GdFeO3 (Pnma); r2SCAN+U; volume dependence of the magnetic moment, ∂ln m/∂ln V 0.06; bulk modulus B 191 GPa; vs lab value: bulk modulus = 182 GPa (GdFeO3-type perovskite, isothermal, from high-pressure compression)